| Formula | Case | Functional | Remark | Result |
|---|---|---|---|---|
| clean Pt(111) surface | etch step SF6(g) → 3 F (each on 1 Pt) + SF3 (near the surface, with no covalent bond to it), where the SF3 is held as a cation (SF6 breaking its S-F bond), 1.07 nm² slab cell | RPBE//r2SCAN+rVV10 | not checked against measurements; its electronic state is in doubt | adsorption energy before reaction (negative if bound) 0.20 eV; reaction energy (from the separated reactants to the product) 0.43 eV |
| a-InGaZnO₄ at a low density of 4.75 g/cm³ | In atom (bonded to 5 O; 3.21 Å from the defect) at interstitial H (charge +1; as a hydroxyl; nearest metals Ga at 2.5 Å, Ga at 2.5 Å, Zn at 2.6 Å, In at 2.9 Å and In at 3.2 Å) | r²SCAN | such values missed their lab check, which had only other elements; a learned potential made the glass; the structure isn't a minimum in HSE06 | quadrupole coupling C_Q of ¹¹⁵In 128 MHz; field-gradient asymmetry η 0.87 |